DFT results

compound	space group	theory	result
Ni5Pb	R32, rhombohedral	LDA (VWN)	magnetic moment 0.0 μB per atom
Ti6N	P-31m, trigonal	GFN1-xTB (tight binding)	isotropic shear modulus μ (Hill approximation) 63.64 GPa; VRH Young's modulus 169.9 GPa; elastic tensor component C11 262.2 GPa; elastic tensor component C12 133.2 GPa; elastic tensor component C13 122.2 GPa; elastic tensor component C33 264.5 GPa